Calculated properties

| Compound | Space group | System | Method | Result |
|---|---|---|---|---|
| titanium telluride (TiTe$_2$) | Pbcn | - | N12 | density of states within about 0.4 eV of the Fermi level 0.627 states/eV per atom |
| NiCuAl | Cmcm | -1.2% biaxial strain in the (010) plane | HSE06 | computed band gap 0.00 eV |
| WMoSi2 | P-6m2 | - | r²SCAN | resistivity from phonons at 300 K (in the basal plane) 18.78 μΩ cm; resistivity from phonons at 300 K (along c) 12.88 μΩ cm; electron-phonon coupling constant λ 0.229; electrons' mean free path at 300 K 11.83 nm |
| Ca5Mg | P4/mmm | - | PBEsol | density of states within about 0.4 eV of the Fermi level 1.115 states/eV per atom |